First-principles data

hafnium arsenide (HfAs) [Cmcm], (010) surface plane by r2SCAN (remark: on (010), next to Hf, at a higher saddle than the lowest, with the bond at 1.28 Å) → transition-state energy for splitting CO in r2SCAN -0.979 eV